When Ni3CoSi8 (#47) is calculated with PBEsol, the lattice parameter along the a axis is 3.793 angstrom, the b-axis lattice constant is 5.341 angstrom, the unit cell dimension c is 7.583 angstrom, the ρ_calc is 4.969 g/cm^3 and the average distance from each atom to its closest neighbor is 2.304 angstrom.